tantalum telluride TaTe3 in P2_1/m; r²SCAN+rVV10; layer thickness between outermost nuclei: 7.54 Å; layer spacing in the crystal: 8.89 Å; shortest contact between layers: 3.85 Å